Simulation summary

[GGA-PBEsol] TaHfTe4, free-standing 2D crystal, +1% biaxial strain in its plane: calculated band gap Eg = 0.00 eV
[WC] GaAl3S6 (R3): volume per atom = 17.7 Å³ per atom
[SevenNet-0 (machine-learned potential)] Cu5Ir (C2/m): formation energy from the elements = 0.06 eV per atom
[AM05] NbVO4 (P-421m), spins ferromagnetic: density of states within about 0.4 eV of the Fermi energy = 0.405 states/eV per atom, spin polarization near EF = 82.45 %, maximum spin magnetic moment on a single atom = 1.329 μ_B